Calculated properties

- 4H-SiC [P63mc], C-F pair (CSi–FC), global-minimum configuration found for each charge state: HSE06 (remark: not checked against measurements) ε(1+/2+) − Ev 1.71 eV, pressure coefficient of the energy separation from the VBM up to the (+2/+1) level 6 meV/GPa, pressure derivative of the (+2/+1) level depth below the conduction-band minimum -4 meV/GPa
- substitutional CH on the Se site in a freestanding 2H-WSe2 monolayer: HSE06 (remark: a shallow level, mostly set by the cell's size; depends on the cell's size; such values missed their lab check) ε(1-/0) − Ev 0.49 eV, Ec − ε(1-/0) 1.59 eV, (0/-1) charge transition level relative to the vacuum level -4.98 eV
- sapphire (Al2O3), interstitial Cr (Cr_i): DD-RSH-CAM (remark: a lower state may be missing; the guest may have taken a host atom's site; less sure for a partly filled d or f shell; the carriers may be the host's own; a charge may not be stable; the host's gap may be too wide; this method missed its lab check) ε(3+/4+) − Ev 0.80 eV, Ec − ε(3+/4+) 9.18 eV
- Te-site I in free-standing 2H-MoTe2 single layer: rev-vdW-DF2 (remark: such values missed their lab check) ε(0/1+) − Ev 0.78 eV, Ec − ε(0/1+) 0.33 eV, (+1/0) charge transition level relative to the vacuum level -4.30 eV, ε(1-/0) − Ev 1.30 eV, Ec − ε(1-/0) -0.19 eV, (0/-1) charge transition level relative to the vacuum level -3.78 eV
- ferroelectric orthorhombic ZrO2, interstitial F (F_i): HSE06 (remark: a lower state may be missing; the guest may have taken a host atom's site; the host's gap may be too narrow; this method missed its lab check) ε(1-/1+) − Ev 1.90 eV, Ec − ε(1-/1+) 3.63 eV
- diamond (C), Au substitutional (AuC): HSE06 (remark: spin-orbit coupling matters here, and is left out; less sure for a partly filled d or f shell; the host's gap may be too narrow) ε(1+/2+) − Ev 0.59 eV, Ec − ε(1+/2+) 4.70 eV, ε(0/1+) − Ev 1.67 eV, Ec − ε(0/1+) 3.62 eV, ε(1-/0) − Ev 3.49 eV, Ec − ε(1-/0) 1.81 eV
- α-CaF2, vanadium incorporated on the Ca sublattice: G0W0 from r2SCAN + r2SCAN relaxation energies (remark: less sure for a partly filled d or f shell; an unsure finite-size correction; the carriers may be the host's own; a charge may not be stable; the host's gap may be too narrow; not converged with the cell's size; not checked against measurements) ε(2+/3+) − Ev 2.26 eV
- N on O's site in amorphous In-Ga oxide (In:Ga = 1:1), at an O site originally bonded to Ga at 1.83 Å, In at 2.11 Å, In at 2.16 Å: r2SCAN (remark: a learned potential made the glass; not checked against measurements, and a related check on crystals missed; one site in one model) ε(1-/1+) − Ev 0.82 eV